First-principles data

Calculations on an ordered alloy with Sb on 1 of 16 Si sites in silicon (Fd-3m, cubic) (Si<sub>15</sub>Sb (F-43m), uncharged cell, pure shear stress on (111) along [11-2], other stresses zero) with r2SCAN yield a strain energy at 21% shear strain of 86.0 meV atom⁻¹, a strain energy at 24.5% shear strain of 117.2 meV atom⁻¹, a strain energy at 28% shear strain of 151.7 meV atom⁻¹, a strain energy at 31.5% shear strain of 188.4 meV atom⁻¹, a strain energy at 35% shear strain of 226.1 meV atom⁻¹ and a strain energy at 38.5% shear strain of 263.9 meV atom⁻¹.